According to DFT-LDA, Al4 Ba1 (space group I4/mmm) (at 8 GPa) has an electronic density of states near the Fermi level (within about 0.2 eV) of 0.249 states/eV per atom.
According to DFT (PBEsol), Co1 Mg1 O2 (space group P4/mmm) has an electronic density of states near the Fermi level (within about 0.2 eV) of 0.709 states/eV per atom, an average v_F of 2.634 10⁵ m/s, a spin polarization ratio near the Fermi energy of -73.63 % and a maximum atom-resolved spin moment of 1.365 μ_B.